Computed values

Q: What does ωB97X-D3(BJ) give for the entrance-channel complex of the gas-phase WH₃Cl₂ + BH₃ → WH₄Cl + BH₂Cl exchange reaction (doublet) (remark: a structure keeps a stray imaginary mode)?
A: The boron–chlorine distance for the bond that the reaction forms is 3.65 Å and the Mayer bond order of the B–Cl bond formed in the reaction is 0.00.

Task: estimate the ωB97X-D3(BJ) result for the metathesis reaction RhCl₃ + BBr₃ → RhBrCl₂ + BBr₂Cl in the gas phase.
Answer: d(B–Cl) of the new bond in the second product 1.73 Å, Mayer bond order of the new B-Cl bond in the second product 1.36 and B Hirshfeld charge (product 2) 0.11 e